* amorphous In-Zn oxide (In:Zn = 5:1), In atom (bonded to 6 O at 2.08 to 2.53 Å), defect-free, quenched sample 6: r2SCAN (remark: such values missed their lab check, which had only other elements; a learned potential made the glass) C_Q(¹¹⁵In) 332 MHz, quadrupole asymmetry parameter η 0.43
* B diffusion along the Σ9 (221)[1-10] symmetric tilt grain boundary in bcc W: RPBE (remark: the same calculation in r2SCAN missed its lab check) relative energy of substitutional B, referenced to the most stable B state there 0.00 eV, interstitial boron energy relative to the most stable boron state there 0.13 eV
* Al2SbAs (P-4m2), interstitial C, an ordered alloy: r2SCAN+rVV10 shortest C–As bond length, q = +1 1.83 Å, shortest C–As bond length, q = 0 1.84 Å, shortest C–Al bond length, q = -1 1.91 Å
* wurtzite Al0.67Sc0.33N with Y on 16.7% of the cation sites, (0001) film at 0% biaxial strain, one quasi-random Al24Sc16Y8N48 cell, uniform polarization reversal through the layered hexagonal structure: r2SCAN+rVV10 (remark: this method missed its lab check; real films switch at far lower fields) Ec,int from the path's maximum slope, forward direction 17.9 MV/cm, intrinsic coercive field from max. dE/dP along the path, backward switching 18.4 MV/cm
* magnesium- and silicon-codoped wurtzite Al₀.₆₇Sc₀.₃₃N, with 4.17% and 4.17% of cation sites occupied, respectively, stress-free, single Al₂₈Sc₁₆Si₂Mg₂N₄₈ special quasirandom structure, lowest-barrier path found without constraints for polarization reversal in 48 formula units: r2SCAN (remark: not checked against measurements) polarization reversal barrier 59.4 meV per formula unit
* gaseous NHBr2, name: dibromoamine: G0W0@ωB97X-D3(BJ)//ωB97X-D3(BJ) binding energy of the occupied level numbered 7 from the HOMO, degenerate sets counted once 16.7 eV
* (1̄11) HfF₄ surface, reaction Hf(CH3)3* + F* + CH4(g) → Hf(CH3)4* + HF(g) at a top Hf atom (originally bonded to 6 F), simulation cell with a 1.78 nm² cross-section parallel to the surface: r2SCAN+rVV10 (remark: not checked against measurements) reaction energy of the ligand's uptake 3.31 eV
* AlN (P6₃mc), interstitial H at the core of the pure screw threading dislocation with b = [0001], b = [0001], u = [0001], lowest-energy core of those found, linear defect density 1/(10.0 Å): r2SCAN (remark: this method missed its lab check in Si) segregation energy to the dislocation with EF at VBM + 1.18 eV, sign chosen so that positive means attraction 2.38 eV, segregation energy to the dislocation with EF at VBM + 3.33 eV, sign chosen so that positive means attraction 2.49 eV